Simulation summary

## silicon carbide (P3m1), Cu_{Si} center (site 5 of 5), 1-in-35 replacement
r²SCAN+rVV10 results
net spin magnetic moment per cell: 3 μB
max. atomic spin moment m_s: 0.590 μB

## GaFe₂Si (P4/mmm), Zn_{Si} center, 1-in-8 replacement
BEEF-vdW results
remark: doubtful
net spin magnetic moment per cell: 3.528 μB

## Sr2HgO2Br2 (C2/m), neutral Hg vacancy, 28-atom cell
DFT (r2SCAN) results
net spin magnetic moment per cell: 2 μB
max. atomic spin moment m_s: 0.876 μB

## GeCu₂O₄ (C2/c), Au_{Cu} center, 1-in-8 replacement
PBEsol+U results
remark: doubtful
net spin magnetic moment per cell: 0.348 μB
max. atomic spin moment m_s: 0.643 μB

## Cu4CrSe4 (I-42m), neutral Cr vacancy, 36-atom cell
hybrid DFT (HSE06) results
net spin magnetic moment per cell: 5.642 μB
max. atomic spin moment m_s: 3.156 μB

## Pb₈S₅Se₃ (Pm), neutral Va_{Se} center (site 3 of 3), calculated in a cell of 32 atoms
DFT (LDA) results
net spin magnetic moment per cell: 0.000 μB
max. atomic spin moment m_s: 0.000 μB

## scheelite-type zirconium orthosilicate, Br_{O} center, 1-in-16 replacement
r²SCAN+rVV10 results
net spin magnetic moment per cell: 1 μB
max. atomic spin moment m_s: 0.381 μB

## Mg3Zn5S5Se3 (Pm), Cu substituting for Zn (site 4 of 5), 1 in 10
BLYP results
remark: doubtful: the moment doesn't fit the electron count, so bands are partly filled on this k-mesh
net spin magnetic moment per cell: 0.555 μB
max. atomic spin moment m_s: 0.184 μB

## PbWO₄ (P2₁3), Bi_{W} center, 1-in-4 replacement
DFT (r2SCAN) results
net spin magnetic moment per cell: 0.999 μB
max. atomic spin moment m_s: 0.250 μB

## β-iron disilicide, S_{Si} center (site 2 of 2), 1-in-16 replacement
TASK results
remark: doubtful
net spin magnetic moment per cell: 2 μB

## beta-indium monoselenide (P6₃/mmc), W_{Se} center, 1-in-16 replacement
r²SCAN0 results
net spin magnetic moment per cell: 2 μB
max. atomic spin moment m_s: 1.557 μB

## nickel aluminum oxide (I4₁/amd), Zn_{Ni} center, 1-in-4 replacement
HSEsol results
net spin magnetic moment per cell: 6 μB
max. atomic spin moment m_s: 1.764 μB